Formula & Symmetry & Case & Method & Remark & Result \\
\hline
Pd$_2$AuBi & - & (110) surface slab, ~9 Å thick, outermost Au replaced by Cu & HSE06 & doubtful & mean density of states in a window of roughly ±0.2 eV centred on E$_F$ 0.384 states/eV per atom \\
rhombohedral In$_2$Al$_5$P$_2$As$_5$ & R3m, #160 & $\mathrm{S_{As}}$ defect (site 1 of 5), 1 out of 20 & HSE06 & - & energy of substitution 0.57 eV \\
Ti4WIn3 & P4/mmm & neutral W-on-In antisite (13-fold site), 32-atom cell & r2SCAN+SOC & - & mean density of states in a window of roughly ±0.4 eV centred on E$_F$ 0.710 states/eV per atom \\
RbNaS & P4/nmm & (100) surface, 11.6 Å film & TASK & - & ionization energy 3.54 eV \\
rhombohedral Cs$_2$K$_2$ZnSb$_2$ & R-3m, #166 & neutral $\mathrm{Sb_{Zn}}$ defect, calculated in a cell of 28 atoms & vdW-DF-C09 & - & theoretical energy gap between occupied and unoccupied states 0.247 eV \\
monoclinic Au$_3$Sn$_2$Bi & P2$_1$/m, #11 & (010) surface, 8.4 Å thick & PBEsol & - & mean density of states in a window of roughly ±0.2 eV centred on E$_F$ 0.435 states/eV per atom \\
cubic Cs$_2$CrF$_6$ & Fm-3m, #225 & (110) surface, 6.3 Å thick & HSE06 & - & max. atomic spin moment m$_s$ 1.938 Bohr magnetons \\
cubic ScRhCoIn & F-43m, #216 & neutral $\mathrm{V_{Co}}$ defect, calculated in a cell of 32 atoms & HSE12 & - & mean density of states in a window of roughly ±0.4 eV centred on E$_F$ 0.225 states/eV per atom \\